DFT results

Tersoff (force field) gives Ge9Si (R3m) (-1.2% biaxial strain in the (0001) plane) a strain energy Es of 3.882 meV atom⁻¹ and an average in-plane stress (tensile positive) of -2.354 GPa.

PET-OMAD-S (machine-learned potential) gives ordered Al1.5Ga0.5O3 (Cm) ((010) biaxial strain, ε = +4.5%) a strain energy Es of 46.82 meV atom⁻¹ and an average in-plane stress (tensile positive) of 15.83 GPa.

DFT (PBEsol) predicts that Cu2ZnSnSSe3 (Cm) (+3% biaxial strain in the (001) plane) has a strain energy Es of 8.174 meV atom⁻¹ and an average in-plane stress (tensile positive) of 2.005 GPa.

Stillinger-Weber (force field) gives 8H-zinc sulfide (P6_3mc) (+3% uniaxial deformation along [0001]) a strain energy Es of 3.491 meV atom⁻¹ and a uniaxial stress (tension positive) of 1.929 GPa.

MACE-MPA-0+D3(BJ) (machine-learned potential) predicts that tetragonal bismuth oxybromide (P4/nmm) (+0.75% uniaxial deformation along [100]) has a strain energy Es of 0.323 meV atom⁻¹ and a uniaxial stress (tension positive) of 0.667 GPa.

DFT (r2SCAN) predicts that Hf4ZrNbN6 (P3m1) ((0001) biaxial strain, ε = -1.5%) (remark: doubtful) has a strain energy Es of 8.010 meV atom⁻¹.

PET-OMat-S+D3(BJ) (machine-learned potential) predicts that PbCd3Se4 (Cm) ((100) biaxial strain, ε = -2.4%) has a strain energy Es of 6.341 meV atom⁻¹ and an average in-plane stress (tensile positive) of -1.236 GPa.

SevenNet-0 (machine-learned potential) gives B-tantalum pentoxide ((001) plane strained biaxially by +2.4%, remaining dimensions unchanged) a strain energy Es of 13.13 meV atom⁻¹ and an average in-plane stress (tensile positive) of 6.867 GPa.